Simulation summary

Task: estimate the r2SCAN result for an O atom (bonded to 1 Ga and 2 Zn; 3.64 Å from the defect) at interstitial H (charge +1; as a hydroxyl; nearest metals In at 2.5 Å, Ga at 2.5 Å, Zn at 2.5 Å, In at 2.5 Å and In at 3.0 Å) in InGaZnO₄ in the amorphous phase (remark: such values missed their lab check; a learned potential made the glass; the sign means little, as η is near 1).
Answer: quadrupole coupling C_Q of ¹⁷O 2.90 MHz and field-gradient asymmetry η 0.99